- tetragonal NiCo₈ [I4/mmm], neutral H interstitial, 27-atom cell, Ni-rich: PET-OMat-S (machine-learned potential) E_f 0.11 eV
- monoclinic ordered In₀.₅Al₀.₅I₂ [P2₁/m], neutral native In interstitial, 24-atom cell, from the pure elements: HSE06 hybrid DFT (remark: doubtful: it includes the strain energy of another functional's geometry) E_f 1.81 eV
- monoclinic ZnFr₂Te₂ [C2/c], neutral H interstitial, 30-atom cell, from the pure elements: r2SCAN meta-GGA E_f 2.00 eV
- hexagonal CuMg₂Ca₂P₃ [P6₃/mmc], neutral Ca monovacancy, 48-atom cell, from the pure elements: DFT (PBEsol) E_f 4.48 eV